Simulation summary

bilayer of α-In2Se3 (fourfold side up) on α-In2Se3 (fourfold side down) in AbBcA AcBbA stacking, registry given bottom first, anions in caps by rev-vdW-DF2 (remark: not checked against measurements; a layer's own planes slip at some shifts, so it may keep its form only by symmetry; sensitive to the choice of valence shells) → relative stacking energy (AbBcA BaCcB set to zero) 109.61 meV per unit cell, vertical distance between the nearest atomic planes of adjacent layers 3.782 Å